cubic SrTiO3 in Pm-3m, +1.5% biaxial strain in the (001) plane
functional: DFT-LDA
E_strained − E_unstrained: 6.584 meV/atom
⟨σ_∥⟩ (tension positive): 5.952 GPa

TaNi2 in I4/mmm, at 6 GPa
functional: GGA-PBEsol
DOS within ~0.2 eV of E_F: 0.439 states/eV per atom
average band velocity magnitude at E_F: 4.199 10⁵ m/s

BiRbTl2I6 in Fm-3m, No. 225
functional: SevenNet-0 (machine-learned potential)
atomic volume: 54.2 Å^3/atom

PbGe9 in R3m, No. 160
functional: GGA-PBE
atomic volume: 26.0 Å^3/atom

Co4ZrSrAs4 in C2/m, No. 12, without spin polarization
functional: GGA-PBE
calculated band gap: 0.00 eV

Ge2Sn3O10 in Cmmm
functional: r²SCAN
electron effective mass: 0.22 mₑ

AlScYN3 in Pm, No. 6
functional: GGA-PBEsol
remark: doubtful: it includes the strain energy of another functional's geometry
E_f: -1.57 eV/atom

Ni3MnN in P4/mmm, No. 123
functional: GGA-PBEsol
remark: doubtful
E_f: -0.11 eV/atom